DFT results

## CuGaSe2 (110)/SnO (001) stack
r2SCAN+rVV10 with HSE06 band edges results
ΔEv (CuGaSe2 relative to SnO): -0.31 eV
ΔEc (CuGaSe2 relative to SnO): 0.81 eV

## Ca3SiO (110)/BaAu2P4 (011) stack
r2SCAN+rVV10 with HSE06 band edges results
ΔEv (Ca3SiO relative to BaAu2P4): 0.85 eV
ΔEc (Ca3SiO relative to BaAu2P4): 0.63 eV

## PbZrO3 (001)/PtGeSe (010) stack
r2SCAN+rVV10 with HSE06 band edges results
ΔEv (PbZrO3 relative to PtGeSe): 0.17 eV
ΔEc (PbZrO3 relative to PtGeSe): 2.81 eV

## MgO (100)/SrTiO3 (100) stack
r2SCAN+rVV10 results
remark: this method missed its lab check
ΔEv (MgO relative to SrTiO3): -0.22 eV
ΔEc (MgO relative to SrTiO3): 3.32 eV
expt.: the interface of MgO with SrTiO3: valence band offset 0 eV (in size)

## ZnTe (110)/ZnSnSb2 (110) stack
HSE06 results
remark: not checked against measurements
ΔEv (ZnTe relative to ZnSnSb2): -0.80 eV
ΔEc (ZnTe relative to ZnSnSb2): 0.88 eV

## Rb2Se (110)/AlAs (110) stack
r2SCAN+rVV10 with HSE06 band edges results
ΔEv (Rb2Se relative to AlAs): -1.11 eV
ΔEc (Rb2Se relative to AlAs): -0.46 eV

## YOF (0001)/NaH (100) stack
r2SCAN+rVV10 with HSE06 band edges results
ΔEv (YOF relative to NaH): -1.84 eV
ΔEc (YOF relative to NaH): -0.07 eV

## BaCO3 (101)/ZrSe3 (001) stack
r2SCAN+rVV10 with HSE06 band edges results
ΔEv (BaCO3 relative to ZrSe3): -0.63 eV
ΔEc (BaCO3 relative to ZrSe3): 4.69 eV

## F-43m AlAs(110) on Fm-3m Rb2SnCl6(110)
r2SCAN+rVV10 with HSE06 band edges results
ΔEv (AlAs relative to Rb2SnCl6): 2.65 eV
ΔEc (AlAs relative to Rb2SnCl6): 0.86 eV

## Sr3V2O8 (0001)/BeO (0001)A stack
r2SCAN+rVV10 with HSE06 band edges results
ΔEv (Sr3V2O8 relative to BeO): -0.94 eV
ΔEc (Sr3V2O8 relative to BeO): -5.30 eV

## AgGaSe2 (101)/CdGeAs2 (101) stack, lattice match 2
r2SCAN+rVV10 with HSE06 band edges results
remark: this method missed its lab check
ΔEv (AgGaSe2 relative to CdGeAs2): -1.04 eV
ΔEc (AgGaSe2 relative to CdGeAs2): -0.10 eV

## hexagonal CdS (11-20)/CuInS2 (101) stack
HSE06 results
remark: this method missed its lab check
ΔEv (CdS relative to CuInS2): -1.08 eV
ΔEc (CdS relative to CuInS2): -0.08 eV
expt.: the interface of CdS with CuInS2: valence band offset 0.6 eV (in size, core-level XPS)

## AlSb (110)/Nb2O5 (100) stack
r2SCAN+rVV10 with HSE06 band edges results
ΔEv (AlSb relative to Nb2O5): 3.39 eV
ΔEc (AlSb relative to Nb2O5): 0.83 eV

## AgAlSe2 (110)/CdGeAs2 (110) stack
r2SCAN+rVV10 with HSE06 band edges results
remark: not checked against measurements
ΔEv (AgAlSe2 relative to CdGeAs2): -1.09 eV
ΔEc (AgAlSe2 relative to CdGeAs2): 0.77 eV

## F-43m AlSb(111)B on P6322 BaAl2O4(0001)
r2SCAN+rVV10 with HSE06 band edges results
ΔEv (AlSb relative to BaAl2O4): 3.51 eV
ΔEc (AlSb relative to BaAl2O4): -0.57 eV

## Zn2SnO4 (001) [spinel (100)]/Bi2O2Se (101) stack
r2SCAN+rVV10 with HSE06 band edges results
ΔEv (Zn2SnO4 relative to Bi2O2Se): -1.21 eV